According to DD-PBE0 on HSE06 geometries, O at the P position (O_P) in zinc-blende indium(III) phosphide (F4̄3m) (charge 0, spin 1/2, about Td symmetry, nucleus: P with 4 In at 2.55 to 2.58 Å, 4.09 Å from the atom with the most spin, mean of 12 alike) (remark: the isotropic part lacks core polarization) has an isotropic ³¹P hyperfine coupling a of 46.2 MHz and an axial ³¹P hyperfine coupling b (A∥ = a + 2b) of 6.02 MHz.